Q: What does r²SCAN with a full core hole give for an O atom (neighbours Ga at 1.85 Å (which has 4 O), Ga at 1.92 Å (4 O), Zn at 1.95 Å (3 O); 1.98 Å from the defect) at an O vacancy (charge +2; the missing O was bonded to 2 Ga and 1 Zn; nearest metals Ga at 2.3 Å, Zn at 2.3 Å, Ga at 2.4 Å, Ga at 3.1 Å and Ga at 3.4 Å) in amorphous gallium zinc oxide with an atomic Ga:Zn ratio of 2:1 (broadened by 1 eV, energy scale aligned to the experimental peak of ZnO) (remark: such values missed their lab check; a learned potential made the glass)?
A: The O K-edge absorption threshold (taken at a cross-section of 0.25 Mb) is 532.52 eV, the centre of gravity of the oxygen K-edge X-ray absorption spectrum over 528–548 eV is 538.50 eV, the energy of the 1st of 3 peaks in the oxygen K-edge X-ray absorption spectrum is 534.2 eV, the E_peak (O K-edge XAS, 2nd of 3 peaks) is 536.9 eV and the O K-edge XANES peak position (peak 3 of 3) is 539.4 eV.

Task: estimate the r²SCAN with half a core hole result for an O atom (neighbours Ga at 1.83 Å (which has 4 O), Ga at 1.89 Å (4 O), Zn at 2.18 Å (5 O), In at 2.50 Å (6 O); 3.86 Å from the defect) at an O vacancy (charge +2; the missing O was bonded to 3 Ga; nearest metals Ga at 1.9 Å, Ga at 2.1 Å, Ga at 2.4 Å, Ga at 3.3 Å and Ga at 3.3 Å) in amorphous In-Ga-Zn-O (In:Ga:Zn = 1:3:2) (broadened by 1 eV, energy scale aligned to the experimental peak of ZnO) (remark: such values missed their lab check; a learned potential made the glass; includes a lasting rearrangement of the glass).
Answer: O K-edge absorption threshold (taken at a cross-section of 0.25 Mb) 532.48 eV, centre of gravity of the oxygen K-edge X-ray absorption spectrum over 528–548 eV 538.75 eV, energy of the 1st of 3 peaks in the oxygen K-edge X-ray absorption spectrum 535.1 eV, E_peak (O K-edge XAS, 2nd of 3 peaks) 537.6 eV and O K-edge XANES peak position (peak 3 of 3) 540.9 eV

Task: estimate the r²SCAN with half a core hole result for an O atom (neighbours Zn at 1.90 Å (which has 4 O), Zn at 1.93 Å (4 O), Zn at 1.95 Å (4 O), Zn at 1.97 Å (4 O)) in amorphous indium zinc oxide with an atomic In:Zn ratio of 1:5 (quenched structure 5, no defects, broadening of 1 eV, energy axis shifted so the ZnO peak matches experiment) (remark: such values missed their lab check; a learned potential made the glass).
Answer: O K-edge absorption threshold (taken at a cross-section of 0.25 Mb) 532.28 eV, centre of gravity of the oxygen K-edge X-ray absorption spectrum over 528–548 eV 539.43 eV, energy of the 1st of 3 peaks in the oxygen K-edge X-ray absorption spectrum 537.1 eV, E_peak (O K-edge XAS, 2nd of 3 peaks) 543.5 eV and O K-edge XANES peak position (peak 3 of 3) 546.8 eV

Q: What does r²SCAN with half a core hole give for an O atom (neighbours Ga at 1.83 Å (which has 4 O), In at 2.10 Å (6 O), In at 2.20 Å (6 O)) in amorphous In-Ga-Zn-O (In:Ga:Zn = 3:2:1) (quenched structure 2, no defects, broadening of 1 eV, energy axis shifted so the ZnO peak matches experiment) (remark: such values missed their lab check; a learned potential made the glass)?
A: The O K-edge absorption threshold (taken at a cross-section of 0.25 Mb) is 531.97 eV, the centre of gravity of the oxygen K-edge X-ray absorption spectrum over 528–548 eV is 538.48 eV, the energy of the 1st of 3 peaks in the oxygen K-edge X-ray absorption spectrum is 534.4 eV, the E_peak (O K-edge XAS, 2nd of 3 peaks) is 538.3 eV and the O K-edge XANES peak position (peak 3 of 3) is 540.9 eV.

Q: What does r²SCAN with half a core hole give for the mean spectrum of 56 random O atoms in amorphous In-Ga-Zn-O (In:Ga:Zn = 10:1:1) (no defects present, broadening width 1 eV, energy scale anchored to the peak measured in ZnO) (remark: such values missed their lab check; a learned potential made the glass)?
A: The O K-edge absorption threshold (taken at a cross-section of 0.25 Mb) is 531.30 eV, the centre of gravity of the oxygen K-edge X-ray absorption spectrum over 528–548 eV is 538.45 eV, the energy of the 1st of 2 peaks in the oxygen K-edge X-ray absorption spectrum is 533.5 eV and the E_peak (O K-edge XAS, 2nd of 2 peaks) is 538.2 eV.

Task: estimate the LAK with a full core hole on r²SCAN geometries result for an O atom (neighbours In at 2.10 Å (which has 5 O), In at 2.12 Å (5 O), In at 2.30 Å (6 O), In at 2.31 Å (5 O); 2.43 Å from the defect) at an O vacancy (charge 0; the missing O was bonded to 4 In; nearest metals In at 1.9 Å, In at 2.3 Å, In at 2.5 Å, In at 2.7 Å and Zn at 3.1 Å) in amorphous indium zinc oxide with an atomic In:Zn ratio of 5:1 (broadened by 1 eV, energy scale aligned to the experimental peak of ZnO) (remark: such values missed their lab check; a learned potential made the glass; it may ionize in a larger cell).
Answer: O K-edge absorption threshold (taken at a cross-section of 0.25 Mb) 531.30 eV, centre of gravity of the oxygen K-edge X-ray absorption spectrum over 528–548 eV 538.12 eV, energy of the 1st of 3 peaks in the oxygen K-edge X-ray absorption spectrum 533.0 eV, E_peak (O K-edge XAS, 2nd of 3 peaks) 535.5 eV and O K-edge XANES peak position (peak 3 of 3) 539.7 eV

Q: What does r²SCAN with a full core hole give for an O atom (neighbours In at 2.07 Å (which has 5 O), In at 2.13 Å (6 O), In at 2.14 Å (6 O), In at 2.30 Å (6 O)) in amorphous In-Ga-Zn-O (In:Ga:Zn = 2:3:1) (quenched structure 4, no defects, broadening of 1 eV, energy axis shifted so the ZnO peak matches experiment) (remark: such values missed their lab check; a learned potential made the glass)?
A: The O K-edge absorption threshold (taken at a cross-section of 0.25 Mb) is 531.89 eV, the centre of gravity of the oxygen K-edge X-ray absorption spectrum over 528–548 eV is 538.46 eV, the energy of the 1st of 4 peaks in the oxygen K-edge X-ray absorption spectrum is 533.4 eV, the E_peak (O K-edge XAS, 2nd of 4 peaks) is 538.5 eV, the O K-edge XANES peak position (peak 3 of 4) is 540.2 eV and the E_peak (O K-edge XAS, peak 4 of 4) is 543.2 eV.

Q: What does LAK with a full core hole on r²SCAN geometries give for an O atom (neighbours Ga at 1.82 Å (which has 4 O), Ga at 1.83 Å (4 O), Zn at 2.00 Å (4 O)) in amorphous InGaZnO4 (cooled at 3 K/ps) (defect-free, quenched sample 7, 1 eV broadening, energy scale calibrated to ZnO's measured peak) (remark: such values missed their lab check; a learned potential made the glass)?
A: The O K-edge absorption threshold (taken at a cross-section of 0.25 Mb) is 532.48 eV, the centre of gravity of the oxygen K-edge X-ray absorption spectrum over 528–548 eV is 538.88 eV, the energy of the 1st of 2 peaks in the oxygen K-edge X-ray absorption spectrum is 535.5 eV and the E_peak (O K-edge XAS, 2nd of 2 peaks) is 537.8 eV.

Task: estimate the r²SCAN with a full core hole result for an O atom (of a hydroxyl; neighbours Zn at 1.99 Å (which has 4 O), In at 2.12 Å (6 O), In at 2.55 Å (6 O); H at 0.985 Å; 0.98 Å from the defect) at interstitial H (charge +1; as a hydroxyl; nearest metals Zn at 2.5 Å, Zn at 2.7 Å, Ga at 2.8 Å, In at 2.8 Å and In at 2.9 Å) in amorphous In-Ga-Zn-O (In:Ga:Zn = 2:2:1) (broadened by 1 eV, energy scale aligned to the experimental peak of ZnO) (remark: such values missed their lab check; a learned potential made the glass).
Answer: O K-edge absorption threshold (taken at a cross-section of 0.25 Mb) 533.40 eV, centre of gravity of the oxygen K-edge X-ray absorption spectrum over 528–548 eV 539.31 eV and O K-edge XAS peak position (only peak) 538.4 eV

Q: What does r²SCAN with a full core hole give for an O atom (neighbours Ga at 1.83 Å (which has 4 O), Ga at 1.84 Å (4 O), Zn at 2.02 Å (5 O)) in amorphous gallium zinc oxide with an atomic Ga:Zn ratio of 5:1 (quenched structure 7, no defects, broadening of 1 eV, energy axis shifted so the ZnO peak matches experiment) (remark: such values missed their lab check; a learned potential made the glass)?
A: The O K-edge absorption threshold (taken at a cross-section of 0.25 Mb) is 532.73 eV, the centre of gravity of the oxygen K-edge X-ray absorption spectrum over 528–548 eV is 538.84 eV, the energy of the 1st of 2 peaks in the oxygen K-edge X-ray absorption spectrum is 535.0 eV and the E_peak (O K-edge XAS, 2nd of 2 peaks) is 545.3 eV.

Task: estimate the LAK with a full core hole on r²SCAN geometries result for an O atom (neighbours Ga at 1.85 Å (which has 4 O), Ga at 1.91 Å (5 O), Ga at 1.97 Å (4 O)) in amorphous indium gallium oxide with an atomic In:Ga ratio of 1:5 (quenched structure 2, no defects, broadening of 1 eV, energy axis shifted so the ZnO peak matches experiment) (remark: such values missed their lab check; a learned potential made the glass).
Answer: O K-edge absorption threshold (taken at a cross-section of 0.25 Mb) 532.67 eV, centre of gravity of the oxygen K-edge X-ray absorption spectrum over 528–548 eV 538.58 eV and O K-edge XAS peak position (only peak) 534.7 eV

Q: What does r²SCAN with a full core hole give for the O atom (of those within 4 Å) whose 1s level changes most at an O vacancy (charge 0) in amorphous In-Ga-Zn oxide (In:Ga:Zn = 2:1:3) (remark: such values missed their lab check; a learned potential made the glass; some sites may ionize in a larger cell; some sites include a lasting rearrangement of the glass)?
A: The mean O K-edge absorption onset over 27 sites (cross-section threshold 0.25 Mb, 1 eV broadening, calibrated to the measured ZnO peak) is 531.61 eV, the min E_onset of the O K edge (27 sites, σ_abs = 0.25 Mb, broadening 1 eV, aligned to exp. ZnO peak) is 530.68 eV, the 27-site maximum of the O K-shell photoabsorption threshold Eth (0.25 Mb crossing, 1 eV smearing, calibrated to the experimental ZnO peak position) is 532.30 eV, the SD (1σ) of the O K-edge XANES onset energy over 27 sites is 0.39 eV, the site-averaged oxygen K-edge X-ray absorption onset for the 3 atoms bound to 2 indium and 1 gallium (taken at 0.25 Mb after 1 eV broadening and calibration to the experimental peak of ZnO) is 531.77 eV and the site-averaged oxygen K-edge X-ray absorption onset for the 4 atoms bound to 2 indium and 2 zinc (taken at 0.25 Mb after 1 eV broadening and calibration to the experimental peak of ZnO) is 531.24 eV.

Task: estimate the r²SCAN with half a core hole result for an O atom (neighbours Zn at 1.91 Å (which has 4 O), In at 2.09 Å (5 O), In at 2.10 Å (5 O); 1.72 Å from the defect) at an O vacancy (charge +2; the missing O was bonded to 3 In and 1 Zn; nearest metals Zn at 2.4 Å, In at 2.4 Å, In at 2.5 Å, In at 2.7 Å and In at 2.9 Å) in amorphous In-Ga-Zn-O (In:Ga:Zn = 1:3:6) (broadened by 1 eV, energy scale aligned to the experimental peak of ZnO) (remark: such values missed their lab check; a learned potential made the glass; includes a lasting rearrangement of the glass).
Answer: O K-edge absorption threshold (taken at a cross-section of 0.25 Mb) 531.11 eV, centre of gravity of the oxygen K-edge X-ray absorption spectrum over 528–548 eV 538.59 eV, energy of the 1st of 3 peaks in the oxygen K-edge X-ray absorption spectrum 533.6 eV, E_peak (O K-edge XAS, 2nd of 3 peaks) 538.6 eV and O K-edge XANES peak position (peak 3 of 3) 540.9 eV

Q: What does LAK with a full core hole on r²SCAN geometries give for an O atom (of a hydroxyl; neighbours Zn at 2.06 Å (which has 4 O), Zn at 2.07 Å (4 O), Zn at 2.12 Å (4 O); H at 0.972 Å; 0.97 Å from the defect) at interstitial H (charge +1; as a hydroxyl; nearest metals Zn at 2.3 Å, Zn at 2.4 Å, Zn at 2.5 Å, Zn at 2.8 Å and In at 3.3 Å) in amorphous In-Zn oxide (In:Zn = 1:3) (1 eV broadening, energy scale calibrated to ZnO's measured peak) (remark: such values missed their lab check; a learned potential made the glass; includes a lasting rearrangement of the glass)?
A: The O K-edge absorption threshold (taken at a cross-section of 0.25 Mb) is 533.35 eV, the centre of gravity of the oxygen K-edge X-ray absorption spectrum over 528–548 eV is 539.19 eV, the energy of the 1st of 3 peaks in the oxygen K-edge X-ray absorption spectrum is 535.5 eV, the E_peak (O K-edge XAS, 2nd of 3 peaks) is 538.9 eV and the O K-edge XANES peak position (peak 3 of 3) is 545.0 eV.

Q: What does r²SCAN with a full core hole give for an O atom (neighbours Ga at 1.95 Å (which has 6 O), Ga at 1.96 Å (5 O), In at 2.14 Å (6 O), Ga at 2.27 Å (5 O)) in amorphous In-Ga oxide (In:Ga = 2:1) (defect-free, quenched sample 2, 1 eV broadening, energy scale calibrated to ZnO's measured peak) (remark: such values missed their lab check; a learned potential made the glass)?
A: The O K-edge absorption threshold (taken at a cross-section of 0.25 Mb) is 531.93 eV, the centre of gravity of the oxygen K-edge X-ray absorption spectrum over 528–548 eV is 538.91 eV, the energy of the 1st of 2 peaks in the oxygen K-edge X-ray absorption spectrum is 534.8 eV and the E_peak (O K-edge XAS, 2nd of 2 peaks) is 540.6 eV.

Task: estimate the LAK with a full core hole on r²SCAN geometries result for an O atom (neighbours Ga at 1.83 Å (which has 4 O), Ga at 1.90 Å (4 O), In at 2.13 Å (6 O)) in amorphous indium gallium oxide with an atomic In:Ga ratio of 1:1 (quenched structure 6, no defects, broadening of 1 eV, energy axis shifted so the ZnO peak matches experiment) (remark: such values missed their lab check; a learned potential made the glass).
Answer: O K-edge absorption threshold (taken at a cross-section of 0.25 Mb) 532.12 eV, centre of gravity of the oxygen K-edge X-ray absorption spectrum over 528–548 eV 538.70 eV, energy of the 1st of 3 peaks in the oxygen K-edge X-ray absorption spectrum 536.2 eV, E_peak (O K-edge XAS, 2nd of 3 peaks) 538.6 eV and O K-edge XANES peak position (peak 3 of 3) 543.4 eV